Computed values

Li2BiNbO6 (R3)
functional: revPBE
electron effective mass: 1.03 m₀

NiGe2 (Cmce), -1% equibiaxial strain in (001)
functional: PBEsol
density of states N(E) averaged over approximately EF ± 0.4 eV: 0.361 states/eV per atom
mean in-plane stress σ∥ (positive = tensile): -2.463 GPa

BaSrRu2O6 (Amm2)
functional: MACE-MPA-0 (machine-learned potential)
mean atomic volume: 13.2 Å^3/atom

Ge2HfSiO6 (P4/mmm), on the lattice of Ge2HfTiO6
functional: LDA
calculated electronic band gap: 0.56 eV

GeZnSSe (Pmm2)
functional: rSCAN
remark: doubtful: it includes the strain energy of another functional's geometry
ΔHf: -0.39 eV per atom

Ti2ZrPb3O9 (Pmm2)
functional: HSEsol
calculated minimum direct band gap: 3.576 eV

tsumgallite (HGaO2), ε_[010] = +1.5%, uniaxial
functional: r²SCAN
electron effective mass: 0.30 m₀

ScInSiS (P3m1)
functional: PBE+D3(BJ)
bulk modulus B: 54 GPa

NiPt3Ge2Si2 (Pm), +1.6% equibiaxial strain in (010)
functional: PBE
largest Ge–ligand distance in the first coordination shell: 2.872 angstrom
perpendicular strain ε⊥ along the (010) normal: -1.944 %

ZnSiN2 (P21/c), -1.5% biaxial strain parallel to (001), zero out-of-plane strain
functional: PBE+U
remark: doubtful
directionally averaged hole effective mass (harmonic mean): 1.143 m₀

MoTiHf2Si4 (Pmmm), at p = 16 GPa
functional: PBE
density of states N(E) averaged over approximately EF ± 0.2 eV: 0.596 states/eV per atom

Re4S5SeTe2 (P3m1), at 2 GPa
functional: r²SCAN+D3(BJ)
mean atomic volume: 18.8 Å^3/atom

Sn2AuPd (P-3m1), uniaxial [0001] strain of +1.5%, laterally clamped
functional: rSCAN
density of states N(E) averaged over approximately EF ± 0.2 eV: 0.352 states/eV per atom
mean Fermi speed: 9.563 10⁵ m/s

CuRh (R-3m)
functional: r²SCAN
density of states N(E) averaged over approximately EF ± 0.2 eV: 1.325 states/eV per atom
mean Fermi speed: 3.479 10⁵ m/s

Zn5MgO6 (P3m1)
functional: vdW-DF
remark: doubtful: the differences between the cells may be largely numerical noise or rounding
directionally averaged hole effective mass (harmonic mean): 0.714 m₀

SnMnNi2 (Fm-3m), in the Ni2MnGa lattice
functional: PBE
average nearest-neighbor distance ⟨dNN⟩: 2.514 angstrom
average of the 8 shortest interatomic distances from the Sn site: 2.514 angstrom